formula  case  method  remark  ΔE_mix vs. isostructural 2D BN and 2D AlN [meV atom⁻¹]
AlBN2  atomically thin sheet  TPSS  doubtful: the cell and its end members may not have kept one structure  289.5